Relaxed structures from a DFT study of these cases, among others:
- the reaction 1/2 Cl2(g) → Cl(surface) on a rearranged form of bare C54-TiSi2(001), after adsorbing 0.6 Cl per nm²
- the reaction Cl(g) → Cl(surface) on a rearranged form of bare C54-TiSi2(001), after adsorbing 0.6 Cl per nm²
- the reaction HCl(g) → Cl(surface) + 1/2 H2(g) on a rearranged form of bare C54-TiSi2(001), after adsorbing 0.6 Cl per nm²
- the removal of one surface atom as Ti(g) on a rearranged form of bare C54-TiSi2(001), after adsorbing 0.6 Cl per nm²
- the reaction 1/2 Cl2(g) → Cl(surface) on a rearranged form of bare C54-TiSi2(001), after adsorbing 3.8 Cl per nm²
- the reaction Cl(g) → Cl(surface) on a rearranged form of bare C54-TiSi2(001), after adsorbing 3.8 Cl per nm²
- the reaction HCl(g) → Cl(surface) + 1/2 H2(g) on a rearranged form of bare C54-TiSi2(001), after adsorbing 3.8 Cl per nm²
- the removal of one surface atom as TiCl(g) on a rearranged form of bare C54-TiSi2(001), after adsorbing 3.8 Cl per nm²

They can include metastable forms and reference structures, such as a clean host or a free molecule. Learned potentials proposed many of the starting structures, and made any amorphous part.

The surface at one coverage (Cl24Si64Ti32), relaxed in r2SCAN+rVV10 with the first 48 atoms held:
120
Lattice="12.5473 0 0 -1.763 12.492 0 0 0 26" pbc="T T F"
Si 4.962 0.254 2
Ti 2.242 0.781 2
Si 12.07 1.307 2
Si 9.447 1.816 2
Ti 6.727 2.342 2
Si 4.008 2.869 2
Si 1.384 3.377 2
Ti 11.212 3.904 2
Si 8.493 4.43 2
Si 5.869 4.939 2
Ti 3.15 5.465 2
Si 0.43 5.992 2
Si 10.354 6.5 2
Ti 7.634 7.027 2
Si 4.915 7.553 2
Si 2.292 8.062 2
Ti -0.428 8.588 2
Si 9.4 9.115 2
Si 6.776 9.623 2
Ti 4.057 10.15 2
Si 1.338 10.676 2
Si -1.286 11.184 2
Ti 8.542 11.711 2
Si 5.822 12.238 2
Ti 0 0 4.127
Si 9.828 0.527 4.127
Si 7.204 1.035 4.127
Ti 4.485 1.562 4.127
Si 1.765 2.088 4.127
Si 11.689 2.596 4.127
Ti 8.97 3.123 4.127
Si 6.25 3.65 4.127
Si 3.627 4.158 4.127
Ti 0.907 4.684 4.127
Si 10.735 5.211 4.127
Si 8.112 5.719 4.127
Ti 5.392 6.246 4.127
Si 2.673 6.773 4.127
Si 0.049 7.281 4.127
Ti 9.877 7.808 4.127
Si 7.158 8.334 4.127
Si 4.534 8.842 4.127
Ti 1.815 9.369 4.127
Si -0.905 9.896 4.127
Si 9.019 10.404 4.127
Ti 6.299 10.931 4.127
Si 3.58 11.457 4.127
Si 0.956 11.965 4.127
Si 3.448 0.537 6.237
Si 1.019 1.17 6.199
Si -0.091 3.507 6.188
Si 4.544 5.165 6.227
Si 1.766 5.847 6.222
Si 8.956 6.731 6.234
Ti 8.072 9.355 6.25
Si 2.933 10.29 6.16
Si 9.743 11.449 6.184
Ti 6.257 0.008 6.337
Ti 10.74 1.568 6.329
Si 8.006 2.043 6.32
Si 5.497 2.582 6.253
Ti 2.723 3.123 6.347
Si 9.918 4.13 6.32
Ti 7.174 4.704 6.279
Si 6.284 7.313 6.333
Ti 3.589 7.808 6.316
Si 0.784 8.403 6.278
Si 10.778 8.941 6.274
Ti -0.027 10.996 6.324
Si 7.2 12.02 6.271
Ti -0.88 6.236 6.359
Si 5.389 9.917 6.389
Si 3.27 5.741 8.13
Si 2.568 11.731 8.059
Si 8.355 3.389 8.216
Si 1.618 9.55 8.21
Si 10.989 7.791 8.347
Si 8.569 7.906 8.289
Si 7.559 10.753 8.26
Ti 5.081 3.829 8.417
Si 6.844 6.086 8.369
Ti 10.181 10.328 8.404
Ti 8.639 0.778 8.508
Ti 9.598 5.554 8.523
Ti 1.123 6.983 8.482
Si 5.125 11.194 8.525
Cl -0.746 12.118 8.515
Cl -0.353 4.932 8.618
Ti 5.953 8.658 8.601
Cl 10.955 1.444 8.683
Cl 3.035 2.581 8.671
Si 3.539 7.999 8.982
Si -0.255 9.225 9.575
Si 5.018 6.147 9.811
Cl 5.998 2.846 10.249
Ti 6.772 11.024 10.627
Cl 9.365 10.712 10.67
Cl 9.545 5.545 10.764
Cl 8.741 0.881 10.887
Cl 6.689 8.659 10.89
Cl 1.113 6.521 11.191
Cl 2.021 3.378 11.604
Si 0.145 8.34 11.649
Cl 4.583 11.197 11.774
Si 4.895 5.768 12.17
Cl 1.433 9.522 12.662
Cl 11.114 7.901 12.826
Si 3.398 4.075 12.945
Cl 4.13 7.539 12.924
Cl 7.375 10.947 13.08
Cl 7.897 3.836 13.206
Cl 4.47 2.466 13.573
Si 6.763 5.468 13.598
Cl 7.918 7.139 13.664
Ti 5.254 11.373 14.133
Cl 2.354 4.865 14.504
Cl 3.085 11.625 14.514
Cl 7.696 0.779 14.955
Cl 5.922 5.261 15.447
Cl 5.621 9.765 15.561
